First-principles data

Calculations on NaCuMnTeSe in P3m1 with HSE06 yield a net magnetization of 1.00 Bohr magnetons per atom.